Simulation summary

Compound	Space group	Case	Functional	Remark	Result
orthorhombic RuAg	Pmma	-	PBEsol+DMFT	-	largest lasting magnetic moment of any d shell in the paramagnetic regime 0.266 μB; maximum instantaneous local moment of a d shell 1.620 μB; mass enhancement factor 1.305
NbVMo2	P4/mmm	-	mBEEF	-	mean density of states in a window of roughly ±0.2 eV centred on EF 0.650 states/eV per atom; average vF 6.956 10⁵ m/s
HfPt5Al4	P4/mmm	-	r²SCAN	-	volume 15.1 A^3/atom
CdZn3Te2S2	Amm2	-	r²SCAN+D3(BJ)	doubtful	static dielectric constant ε0 10.1
monoclinic Sr2LaNbO6	C2/m	-	WC	doubtful: it includes the strain energy of another functional's geometry	E_f -3.09 eV/atom
orthorhombic HfNbW2C4	Pmm2	-	PBEsol	-	mean density of states in a window of roughly ±0.2 eV centred on EF 0.381 states/eV per atom; G_VRH 201.1 GPa; polycrystalline Young's modulus (Hill) 502.7 GPa; Poisson's ratio (Voigt–Reuss–Hill average) 0.250; polycrystalline longitudinal elastic wave velocity vl 6.768 km s⁻¹; polycrystalline transverse sound velocity 3.908 km s⁻¹
cubic NbIrSi	F-43m	-	LDA	-	compression modulus 227 GPa
orthorhombic InAl2PAs2	Immm	in the GaAl2PAs2 lattice	r²SCAN	-	lowest zone-centre optic mode frequency (negative when imaginary) 94.29 cm-1
orthorhombic ScSbO4	Cmmm	ε_[010] = +1.6%, uniaxial	RS-DDH	-	calculated minimum direct band gap 3.902 eV
monoclinic SbAsSSe2	C2/m	-	rev-vdW-DF2	-	volume 24.9 A^3/atom
tetragonal Pt5Au	P4/mmm	(001) plane strained biaxially by +2.4%, remaining dimensions unchanged	optB88-vdW	-	mean density of states in a window of roughly ±0.2 eV centred on EF 1.624 states/eV per atom; strain-induced change in total energy 24.80 meV per atom; average in-plane stress (tensile positive) 9.600 GPa
tetragonal SrPtTe	I4_1md	-	WC	-	mean density of states in a window of roughly ±0.2 eV centred on EF 0.254 states/eV per atom
rhombohedral Hg5SSe4	R3m	-	PET-OMat-S (machine-learned potential)	without LO-TO splitting	highest-frequency Γ mode without LO–TO splitting 228 cm-1
ScPd2	Fddd	-	PET-OMat-S (machine-learned potential)	-	G_VRH 21.47 GPa; polycrystalline Young's modulus (Hill) 60.99 GPa; Poisson's ratio (Voigt–Reuss–Hill average) 0.420; polycrystalline longitudinal elastic wave velocity vl 4.306 km s⁻¹; polycrystalline transverse sound velocity 1.597 km s⁻¹; Debye characteristic temperature from elastic data 210.1 K
cubic Re3Ga	Fm-3m	in the Mn3Ga lattice	PET-OMat-S (machine-learned potential)	-	lowest zone-centre optic mode frequency (negative when imaginary) 181.9 cm-1
Y4Se3SCl4	Fmm2	+2.25% shear strain between [100] and [001]	PET-MAD-S 1.6+D3(BJ) (machine-learned potential)	without LO-TO splitting	highest-frequency Γ mode without LO–TO splitting 276 cm-1
SrScGa	P4/nmm	-	rev-vdW-DF2	-	mean density of states in a window of roughly ±0.4 eV centred on EF 0.659 states/eV per atom
WAu3	Pmmm	on the lattice of WPt3	PBEsol	without LO-TO splitting	highest-frequency Γ mode without LO–TO splitting 205 cm-1
tetragonal FeBe3	P4/mmm	ε_[110] = +0.8%, uniaxial	r²SCAN+SOC	not the ground state	mean density of states in a window of roughly ±0.4 eV centred on EF 0.391 states/eV per atom; maximum local spin moment 1.619 μB; maximum absolute m_orb over all atomic sites 0.026 μB
Ag2SiTe3	Cmc21	-	PBEsol	-	volume 29.4 A^3/atom
rhombohedral Cd2Pb2ZnSe5	R3m	in the Cd2Hg2ZnSe5 lattice	LDA	-	calculated electronic band gap 0.70 eV
monoclinic Sn3S2Se4	Cm	-	rVV10	-	compression modulus 35 GPa
Cd2HgS2Te	I-4m2	-	AK13	-	orientationally averaged effective hole mass (harmonic average) 0.375 m_0
orthorhombic Sc2ZrN2	Immm	-	r²SCAN+rVV10	-	E_f -1.76 eV/atom